Computed values

## trigonal ThCu2P2(10-11)/tetragonal SnO2(100) junction
r2SCAN+rVV10 with HSE06 band edges results
valence band discontinuity ΔEv (positive if higher in ThCu2P2): 3.31 eV
conduction band discontinuity ΔEc (positive if higher in ThCu2P2): 0.802 eV

## hexagonal Co(10-10)/monoclinic ZrTe3(001)
r2SCAN+rVV10 results
W_sep: 1.54 J/m^2
minimum interfacial distance: 2.60 Å
work function difference (Co minus ZrTe3): -0.0890 eV

## rutile IrO2(100)/monoclinic Sr2B2O5(001)
r2SCAN+rVV10 results
remark: this method failed a lab check: work of separation
W_sep: 1.21 J/m^2

## GdGaO3 [Pnma]
r2SCAN results
total magnetic moment per atom: 0.00 μ_B/atom

## trigonal Ge2Sb2Te5(0001)/monoclinic SrSiO3(10-1)
r2SCAN+rVV10 results
W_sep: 0.315 J/m^2
minimum interfacial distance: 3.03 Å
potential step due to the interface dipole: 0.106 eV

## rhombohedral NiTiO3(0001)/cubic InP(111)B junction
r2SCAN+rVV10 with HSE06 band edges results
valence band discontinuity ΔEv (positive if higher in NiTiO3): -1.51 eV
conduction band discontinuity ΔEc (positive if higher in NiTiO3): 1.27 eV

## trigonal HfS2(0001)/trigonal CaZn2As2(0001)
r2SCAN+rVV10 results
W_sep: 0.389 J/m^2
minimum interfacial distance: 2.58 Å
potential step due to the interface dipole: 0.689 eV

## P-6m2 WC(10-10) on Pnma BaI2(100)
r2SCAN+rVV10 results
remark: this method failed a lab check: work of separation
W_sep: 0.328 J/m^2

## hexagonal Hf5Al3N(10-11)/fcc Al(100), fit 4
r2SCAN+rVV10 results
W_sep: 2.93 J/m^2
minimum interfacial distance: 1.92 Å
work function difference (Hf5Al3N minus Al): -0.418 eV

## tetragonal CuAlS2(101) covered by hexagonal Hf(10-11)
r2SCAN+rVV10 with HSE06 band edges results
remark: this method failed a lab check: a barrier's change between two metals on one substrate
Schottky barrier Φn: 1.20 eV
Schottky barrier Φp: 1.93 eV

## a-Zn0.6B0.4O1.2 gate dielectric on 4H-SiC
r2SCAN with hybrid band edges results
remark: a learned potential made the glass
VBO (hole barrier): 2.48 eV

## bcc Li(100)/orthorhombic PdGe(101)
r2SCAN+rVV10 results
W_sep: 2.13 J/m^2
minimum interfacial distance: 2.46 Å
work function difference (Li minus PdGe): -1.79 eV

## β-KBiS2(10-11)/trigonal BaMg2P2(0001), fit 2
r2SCAN+rVV10 results
W_sep: 0.574 J/m^2
minimum interfacial distance: 2.50 Å
potential step due to the interface dipole: -0.0836 eV

## ordered Ta0.5Nb0.5Al3 [No. 123]
r2SCAN+rVV10 results
work of adhesion to the MgO(001) surface from r2SCAN with the rVV10 van der Waals correction: 0.73 J/m^2
wetting ratio Wad/2γ with MgO(001) (r²SCAN+rVV10): 0.16

## stannite Ag2ZnSnS4(110)/tetragonal SrS2(100) junction
r2SCAN+rVV10 with HSE06 band edges results
valence band discontinuity ΔEv (positive if higher in Ag2ZnSnS4): -0.938 eV
conduction band discontinuity ΔEc (positive if higher in Ag2ZnSnS4): -1.99 eV

## orthorhombic Ba3P4(010)/InSe(0001) [P6_3/mmc] junction
r2SCAN+rVV10 with HSE06 band edges results
valence band discontinuity ΔEv (positive if higher in Ba3P4): 0.923 eV
conduction band discontinuity ΔEc (positive if higher in Ba3P4): 0.872 eV

## tetragonal NbAs(103)/orthorhombic NiGe(101)
r2SCAN+rVV10 results
W_sep: 2.56 J/m^2
minimum interfacial distance: 2.25 Å
work function difference (NbAs minus NiGe): 0.145 eV

## orthorhombic RuB2(001)/rhombohedral LiNbO3(11-20)
r2SCAN+rVV10 results
remark: this method failed a lab check: work of separation
W_sep: 1.75 J/m^2

## Mo0.25W0.75Se2/ZrS2 van der Waals heterostructure
r2SCAN+rVV10 results
Eb: 15.7 meV Å⁻²
interlayer spacing: 3.41 Å
interface dipole barrier: -0.119 eV

## monoclinic MgWO4(110)/cubic C(110)
r2SCAN+rVV10 results
minimum interfacial distance: 1.48 Å

## orthorhombic Rb2S5(001)/post-perovskite CaPtO3(001)
r2SCAN+rVV10 results
minimum interfacial distance: 1.62 Å

## WTe2/PtTeSe van der Waals heterostructure
r2SCAN+rVV10 with HSE06 band edges results
conduction band discontinuity ΔEc (positive if higher in WTe2): 0.673 eV

## F-43m GaP(110) on P213 RuSi(110)
r2SCAN+rVV10 results
W_sep: 1.88 J/m^2
minimum interfacial distance: 2.28 Å
potential step due to the interface dipole: -0.767 eV

## In0.3125Al0.125Ga0.5625As/InP on InP(001)
HSE06 + SOC results
conduction band discontinuity ΔEc (positive if higher in InP): 0.123 eV
valence band discontinuity ΔEv (positive if higher in In0.3125Al0.125Ga0.5625As): 0.447 eV
calculated Eg(In0.3125Al0.125Ga0.5625As): 0.814 eV
calculated Eg(InP): 1.38 eV